Simulation summary

LC-ωPBE-D3(BJ)/SMD//B3LYP-D4 predicts that the reaction HBr + GaCl2(SbH2)(H2O) → GaBrCl2(H2O) + SbH3 in aqueous solution (solutes in molecular (undissociated) form, 1 M in pure water, implicit solvation only) (remark: checked against only a few measurements) has a ΔG of reaction (25 °C) of -56.5 kJ mol⁻¹.